Computed values

Si-I, substitutional thallium, minimum-energy configuration at every charge state by DFT-r2SCAN => lowest principal value of the elastic dipole (positive if it expands the crystal) (charge 0) 2.6 eV, middle principal value of the elastic dipole (positive if it expands the crystal) (charge 0) 10.1 eV, highest principal value of the elastic dipole (positive if it expands the crystal) (charge 0) 10.1 eV
baddeleyite-type HfO₂, iridium at an interstitial site, minimum-energy configuration at every charge state by DFT-r2SCAN (remark: not checked against measurements) => lowest principal value of the elastic dipole (positive if it expands the crystal) (charge +1, Fermi level at the valence band top) 6.8 eV, middle principal value of the elastic dipole (positive if it expands the crystal) (charge +1, Fermi level at the valence band top) 12.6 eV, highest principal value of the elastic dipole (positive if it expands the crystal) (charge +1, Fermi level at the valence band top) 22.5 eV
4H-SiC (P6₃mc, #186), fluorine at an interstitial site neighboring fluorine at an interstitial site, minimum-energy configuration at every charge state by DD-r2SCAN (remark: the pair may not be bound; not checked against measurements) => lowest principal value of the elastic dipole (positive if it expands the crystal) (charge -2, Fermi level at the valence band top) 22.2 eV, middle principal value of the elastic dipole (positive if it expands the crystal) (charge -2, Fermi level at the valence band top) 22.5 eV, highest principal value of the elastic dipole (positive if it expands the crystal) (charge -2, Fermi level at the valence band top) 33.9 eV
hexagonal GaN, molybdenum on the gallium site, minimum-energy configuration at every charge state by DD-r2SCAN (remark: not checked against measurements) => lowest principal value of the elastic dipole (positive if it expands the crystal) (charge +3, Fermi level at the valence band top) 2.5 eV, middle principal value of the elastic dipole (positive if it expands the crystal) (charge +3, Fermi level at the valence band top) 13.9 eV, highest principal value of the elastic dipole (positive if it expands the crystal) (charge +3, Fermi level at the valence band top) 13.9 eV
θ-Al₂O₃, hydrogen at an interstitial site neighboring magnesium on the aluminum site, minimum-energy configuration at every charge state by DD-r2SCAN (remark: not checked against measurements) => lowest principal value of the elastic dipole (positive if it expands the crystal) (charge 0) 3.1 eV, middle principal value of the elastic dipole (positive if it expands the crystal) (charge 0) 10.3 eV, highest principal value of the elastic dipole (positive if it expands the crystal) (charge 0) 12.3 eV
wurtzite AlN, platinum on the aluminum site, minimum-energy configuration at every charge state by DFT-HSE06 (remark: not checked against measurements) => lowest principal value of the elastic dipole (positive if it expands the crystal) (charge -1, Fermi level at the valence band top) 5.2 eV, middle principal value of the elastic dipole (positive if it expands the crystal) (charge -1, Fermi level at the valence band top) 12.9 eV, highest principal value of the elastic dipole (positive if it expands the crystal) (charge -1, Fermi level at the valence band top) 18.1 eV
beta-Ga2O3 (C2/m), Mg on Ga's site next to interstitial H, in its lowest form at each charge by DFT-r2SCAN (remark: not checked against measurements) => lowest principal value of the elastic dipole (positive if it expands the crystal) (charge 0) 1.1 eV, middle principal value of the elastic dipole (positive if it expands the crystal) (charge 0) 5.1 eV, highest principal value of the elastic dipole (positive if it expands the crystal) (charge 0) 7.6 eV
monoclinic ZrO₂ (P2₁/c, #14), tin on the zirconium site, minimum-energy configuration at every charge state by DFT-HSE06 (remark: the supercell may bias an open shell's anisotropy; not checked against measurements) => lowest principal value of the elastic dipole (positive if it expands the crystal) (charge +1, Fermi level at the valence band top) -1.6 eV, middle principal value of the elastic dipole (positive if it expands the crystal) (charge +1, Fermi level at the valence band top) 1.0 eV, highest principal value of the elastic dipole (positive if it expands the crystal) (charge +1, Fermi level at the valence band top) 4.4 eV